Computed values

[r²SCAN] Ga3Sc9O2 [P-3m1, #164]: O 2p electron count per atom (filled states) = 4.9, O 2p-band center vs. E_F (occupied states) = -7.10 eV
[r²SCAN+rVV10] Cs2Tm2USe6 [C2/m]: mean atomic volume = 34 Å³/atom
[r²SCAN+rVV10] AgTmP2Se6 [P-31c, #163]: bulk modulus B_0 = 27 GPa
[r²SCAN] In2Ba6N [Fm-3m, #225]: shear modulus μ = 10.2 GPa, Young's modulus of elasticity = 26.3 GPa, transverse contraction ratio = 0.28, crystallographic density D_x = 4.89 g cm⁻³, bulk modulus = 20.1 GPa, universal anisotropic index = 1.0
[HSE06] CdCu2GeTe2Se2 [Fmm2, #42]: computed minimum direct energy gap = 0.62 eV, computed fundamental gap including spin–orbit effects = 0.50 eV, computed E_g^dir (with SOC) = 0.50 eV
[r²SCAN+rVV10] H3O5Cl [P2_1/c, #14]: mean net atomic charge of H from Bader analysis = 0.68 e, mean net atomic charge of Cl from Bader analysis = 3.32 e, mean net atomic charge of O from Bader analysis = -1.07 e
[r²SCAN+rVV10 shifted to the HSE06 gap] C6H4Cl2N2NiO [P2/c, #13]: refractive index at 589 nm nearly parallel to a* = 1.75, index of refraction at 589 nm for light polarized 8° from the c-axis = 2.10, refractive index n_b at 589 nm = 2.21
[r²SCAN] Sn4Pd3IrCa2 [P-4m2, #115]: V_zz(Ca) = 0.60 ×10²¹ V/m², electric field gradient asymmetry η at the calcium nucleus = 0.55, magnitude of the Ca quadrupole coupling constant = 0.588 MHz, highest Ca NQR frequency = 0.122 MHz
[r²SCAN] Pd5SrSi3 [Cmcm, #63]: Re(ε) at 633 nm = -6.0, imaginary part of the dielectric function at 633 nm = 16
[r²SCAN] PdRuO4 [Cmmm]: mean atomic volume = 11 Å³/atom
[r²SCAN] Rb2TeF8 [Imm2, #44]: formation enthalpy = -2.5 eV per atom
[r²SCAN] Rh3Nb2Ta [P4/mmm, #123]: N(E_F) = 0.76 per eV per atom
[r²SCAN] AuLu2 [Pnma, #62] (remark: metallic, and in good metals electrons carry most of the heat): Pugh's ratio B/G = 2.39, longitudinal acoustic velocity = 3.16 km/s, transverse wave speed c_T = 1.64 km/s, Debye-averaged speed of sound = 1.83 km/s, Debye temperature θ_D = 189 K, minimal lattice thermal conductivity (k_min) = 0.43 W/(m·K)
[r²SCAN+U] V2Ni2SrO8 [R-3, #148]: electron effective mass in the ab plane = 4.2 m_0, m_e* along c = 24 m_0
[r²SCAN] AgY2La2 [I4/mmm, #139]: mean atomic volume = 31 Å³/atom
[r²SCAN+rVV10] MoW2Se4S2 [P3m1, #156]: computed direct band gap deformation potential ∂E_g,dir/∂ln V = -1.47 eV, bulk modulus = 35.4 GPa